{"compound": "non-crystalline InGaZnO₄ formed by cooling at 270 kelvin per picosecond", "system": "O atom (neighbours Ga at 1.83 Å (which has 4 O), Ga at 1.87 Å (4 O), In at 2.16 Å (5 O); 2.41 Å from the defect) at an O vacancy (charge +2; the missing O was bonded to 3 In and 1 Ga; nearest metals In at 2.2 Å, In at 2.3 Å, Ga at 2.3 Å, In at 2.7 Å and In at 3.4 Å), 1 eV smearing, energy calibration from the experimental ZnO peak position", "method": "r2SCAN with a full core hole", "remark": "not checked against measurements; a learned potential made the glass; the structure isn't a minimum in HSE06", "maximum cross-section σ_max of the 1st of 2 O K-edge absorption peaks [Mb]": 1.26, "σ_abs at O K-edge peak 2 of 2 [Mb]": 0.38}
{"compound": "amorphous In-Ga-Zn oxide (In:Ga:Zn = 1:1:2)", "system": "O atom (of a hydroxyl; neighbours Zn at 1.96 Å (which has 4 O), In at 2.13 Å (5 O); H at 0.979 Å; 0.98 Å from the defect) at interstitial H (charge +1; as a hydroxyl; nearest metals Zn at 2.3 Å, In at 2.5 Å, Zn at 2.6 Å, In at 2.7 Å and Zn at 3.2 Å), 1 eV broadening, energy scale calibrated to ZnO's measured peak", "method": "r2SCAN with a full core hole", "remark": "not checked against measurements; a learned potential made the glass", "O K-edge XANES peak cross-section (only peak) [Mb]": 1.42}
{"compound": "amorphous In-Ga-Zn-O (In:Ga:Zn = 1:1:4)", "system": "O atom (neighbours Ga at 1.87 Å (which has 4 O), Zn at 2.01 Å (5 O), Zn at 2.02 Å (4 O), Zn at 2.09 Å (4 O)), pristine, quenched model 3, 1 eV broadening, energies calibrated against the measured ZnO peak", "method": "r2SCAN with a full core hole", "remark": "not checked against measurements; a learned potential made the glass", "maximum cross-section σ_max of the 1st of 3 O K-edge absorption peaks [Mb]": 1.30, "σ_abs at O K-edge peak 2 of 3 [Mb]": 0.75, "O K-edge XANES peak cross-section (peak 3 of 3) [Mb]": 0.51}
{"compound": "amorphous In-Ga-Zn-O (In:Ga:Zn = 1:2:1)", "system": "O atom (neighbours Ga at 1.84 Å (which has 4 O), Zn at 1.95 Å (4 O), Ga at 1.98 Å (5 O)), pristine, quenched model 4, 1 eV broadening, energies calibrated against the measured ZnO peak", "method": "r2SCAN with half a core hole", "remark": "not checked against measurements; a learned potential made the glass", "maximum cross-section σ_max of the 1st of 5 O K-edge absorption peaks [Mb]": 1.20, "σ_abs at O K-edge peak 2 of 5 [Mb]": 0.92, "O K-edge XANES peak cross-section (peak 3 of 5) [Mb]": 0.74, "cross section at the 4th of 5 maxima in the O K-edge XANES [Mb]": 0.78, "cross section at the 5th of 5 maxima in the O K-edge XANES [Mb]": 0.44}
{"compound": "amorphous In-Ga-Zn-O (In:Ga:Zn = 5:1:3)", "system": "O atom (neighbours Zn at 1.96 Å (which has 4 O), In at 2.17 Å (6 O), In at 2.26 Å (6 O), In at 2.28 Å (6 O)), pristine, quenched model 1, 1 eV broadening, energies calibrated against the measured ZnO peak", "method": "r2SCAN with half a core hole", "remark": "not checked against measurements; a learned potential made the glass", "maximum cross-section σ_max of the 1st of 4 O K-edge absorption peaks [Mb]": 1.47, "σ_abs at O K-edge peak 2 of 4 [Mb]": 0.76, "O K-edge XANES peak cross-section (peak 3 of 4) [Mb]": 0.84, "cross section at the 4th of 4 maxima in the O K-edge XANES [Mb]": 0.69}
{"compound": "In-Zn-O in the amorphous phase (In:Zn at. ratio 1:1)", "system": "O atom (neighbours Zn at 2.04 Å (which has 5 O), In at 2.06 Å (5 O), In at 2.09 Å (5 O), Zn at 2.10 Å (5 O)), pristine, quenched model 4, 1 eV broadening, energies calibrated against the measured ZnO peak", "method": "r2SCAN with half a core hole", "remark": "not checked against measurements; a learned potential made the glass", "maximum cross-section σ_max of the 1st of 2 O K-edge absorption peaks [Mb]": 1.23, "σ_abs at O K-edge peak 2 of 2 [Mb]": 0.76}
{"compound": "amorphous In-Ga-Zn-O (In:Ga:Zn = 10:1:1)", "system": "O atom (neighbours In at 2.08 Å (which has 5 O), In at 2.19 Å (5 O), In at 2.21 Å (5 O), In at 2.27 Å (5 O)), pristine, quenched model 1, 1 eV broadening, energies calibrated against the measured ZnO peak", "method": "LAK with a full core hole on r2SCAN geometries", "remark": "not checked against measurements; a learned potential made the glass", "maximum cross-section σ_max of the 1st of 2 O K-edge absorption peaks [Mb]": 0.95, "σ_abs at O K-edge peak 2 of 2 [Mb]": 0.79}
{"compound": "amorphous-phase Ga₂O₃", "system": "mean spectrum of 8 random O atoms, pristine, quenched model 4, 1 eV broadening, energies calibrated against the measured ZnO peak", "method": "LAK with a full core hole on r2SCAN geometries", "remark": "not checked against measurements; a learned potential made the glass", "maximum cross-section σ_max of the 1st of 2 O K-edge absorption peaks [Mb]": 1.22, "σ_abs at O K-edge peak 2 of 2 [Mb]": 0.73}
{"compound": "amorphous In-Ga-Zn-O (In:Ga:Zn = 2:1:1)", "system": "O atom (neighbours In at 2.07 Å (which has 6 O), In at 2.09 Å (6 O), In at 2.11 Å (6 O)), pristine, quenched model 3, 1 eV broadening, energies calibrated against the measured ZnO peak", "method": "r2SCAN with half a core hole", "remark": "not checked against measurements; a learned potential made the glass", "maximum cross-section σ_max of the 1st of 2 O K-edge absorption peaks [Mb]": 0.96, "σ_abs at O K-edge peak 2 of 2 [Mb]": 1.03}
{"compound": "amorphous In-Ga oxide (In:Ga = 3:1)", "system": "O atom (neighbours In at 2.07 Å (which has 6 O), In at 2.23 Å (6 O), In at 2.34 Å (6 O), In at 2.60 Å (6 O)), defect-free, quenched sample 2, 1 eV broadening, energy scale calibrated to ZnO's measured peak", "method": "r2SCAN with a full core hole", "remark": "not checked against measurements; a learned potential made the glass", "maximum cross-section σ_max of the 1st of 2 O K-edge absorption peaks [Mb]": 1.00, "σ_abs at O K-edge peak 2 of 2 [Mb]": 0.82}
{"compound": "amorphous In-Ga-Zn-O (In:Ga:Zn = 3:1:1)", "system": "O atom (of a hydroxyl; neighbours Zn at 2.11 Å (which has 4 O), In at 2.26 Å (6 O), In at 2.28 Å (5 O); H at 0.977 Å; 0.98 Å from the defect) at interstitial H (charge +1; as a hydroxyl; nearest metals In at 2.6 Å, In at 2.7 Å, Zn at 2.9 Å, In at 2.9 Å and In at 3.1 Å), 1 eV smearing, energy calibration from the experimental ZnO peak position", "method": "r2SCAN with a full core hole", "remark": "not checked against measurements; a learned potential made the glass", "maximum cross-section σ_max of the 1st of 4 O K-edge absorption peaks [Mb]": 1.23, "σ_abs at O K-edge peak 2 of 4 [Mb]": 1.14, "O K-edge XANES peak cross-section (peak 3 of 4) [Mb]": 0.53, "cross section at the 4th of 4 maxima in the O K-edge XANES [Mb]": 0.42}
{"compound": "amorphous In-Ga-Zn-O (In:Ga:Zn = 4:2:3)", "system": "O atom (neighbours Ga at 1.87 Å (which has 4 O), In at 2.22 Å (6 O), In at 2.32 Å (6 O)), pristine, quenched model 1, 1 eV broadening, energies calibrated against the measured ZnO peak", "method": "LAK with a full core hole on r2SCAN geometries", "remark": "not checked against measurements; a learned potential made the glass", "maximum cross-section σ_max of the 1st of 2 O K-edge absorption peaks [Mb]": 1.06, "σ_abs at O K-edge peak 2 of 2 [Mb]": 0.87}
{"compound": "amorphous In-Ga oxide (In:Ga = 1:1)", "system": "O atom (neighbours Ga at 1.87 Å (which has 4 O), Ga at 1.91 Å (6 O), In at 2.06 Å (6 O)), defect-free, quenched sample 3, 1 eV broadening, energy scale calibrated to ZnO's measured peak", "method": "LAK with a full core hole on r2SCAN geometries", "remark": "not checked against measurements; a learned potential made the glass", "maximum cross-section σ_max of the 1st of 3 O K-edge absorption peaks [Mb]": 1.00, "σ_abs at O K-edge peak 2 of 3 [Mb]": 0.74, "O K-edge XANES peak cross-section (peak 3 of 3) [Mb]": 0.70}
{"compound": "amorphous In-Ga-Zn-O (In:Ga:Zn = 4:1:1)", "system": "O atom (neighbours Zn at 1.97 Å (which has 4 O), Zn at 2.08 Å (5 O), In at 2.12 Å (5 O), In at 2.21 Å (6 O)), pristine, quenched model 4, 1 eV broadening, energies calibrated against the measured ZnO peak", "method": "r2SCAN with half a core hole", "remark": "not checked against measurements; a learned potential made the glass", "maximum cross-section σ_max of the 1st of 2 O K-edge absorption peaks [Mb]": 1.04, "σ_abs at O K-edge peak 2 of 2 [Mb]": 1.24}
{"compound": "amorphous In-Ga-Zn-O (In:Ga:Zn = 5:1:6)", "system": "O atom (neighbours Ga at 1.86 Å (which has 4 O), Zn at 1.99 Å (4 O), Zn at 1.99 Å (4 O), In at 2.24 Å (6 O)), pristine, quenched model 3, 1 eV broadening, energies calibrated against the measured ZnO peak", "method": "r2SCAN with a full core hole", "remark": "not checked against measurements; a learned potential made the glass", "maximum cross-section σ_max of the 1st of 3 O K-edge absorption peaks [Mb]": 0.97, "σ_abs at O K-edge peak 2 of 3 [Mb]": 0.91, "O K-edge XANES peak cross-section (peak 3 of 3) [Mb]": 0.42}
{"compound": "amorphous In-Ga-Zn-O (In:Ga:Zn = 2:1:2)", "system": "O atom (neighbours Ga at 1.92 Å (which has 5 O), Zn at 2.00 Å (4 O), In at 2.04 Å (5 O)), pristine, quenched model 2, 1 eV broadening, energies calibrated against the measured ZnO peak", "method": "LAK with a full core hole on r2SCAN geometries", "remark": "not checked against measurements; a learned potential made the glass", "maximum cross-section σ_max of the 1st of 4 O K-edge absorption peaks [Mb]": 1.13, "σ_abs at O K-edge peak 2 of 4 [Mb]": 0.46, "O K-edge XANES peak cross-section (peak 3 of 4) [Mb]": 0.47, "cross section at the 4th of 4 maxima in the O K-edge XANES [Mb]": 0.52}